Computed values

With MACE-MPA-0 (machine-learned potential), we obtain for GeBi3O7 (C2221) a bulk elastic modulus of 117 GPa. With rVV10, we obtain for C4H6N2S2Si (Pmmn, orthorhombic) a formation energy per atom of -0.20 eV atom⁻¹. With PBEsol, we obtain for AgCu2Pt2 (I4mm, tetragonal) a mean atomic volume of 13.9 Å³ per atom. Calculations on Mg2ZrSnO6 (R3) with PBEsol yield a bulk elastic modulus of 163 GPa.